{"compound": "half-Heusler TiRhSb", "space_group": "F-43m", "method": "r2SCAN", "formation energy from the elements [eV/atom]": -0.94}
{"compound": "Er₂Ni₂Al", "space_group": "Immm, no. 71", "method": "r2SCAN", "formation energy from the elements [eV/atom]": -0.58}
{"compound": "VMoIrPt", "space_group": "Pmmm, no. 47", "method": "r2SCAN", "formation energy from the elements [eV/atom]": -0.46}
{"compound": "C₁₅H₁₄O₇", "space_group": "P2₁, no. 4", "method": "r2SCAN+rVV10", "formation energy from the elements [eV/atom]": -0.36}